[DFT (r2SCAN)] Ti₈Mo [P6̄2m, #189]: atomic volume = 16.8 Å³/atom
[hybrid DFT (HSE06)] LuCuS₂ [Pnma, #62]: calculated direct band gap = 2.83 eV, density = 6.24 g/cc, energy relative to the most stable decomposition products = -16 meV atom⁻¹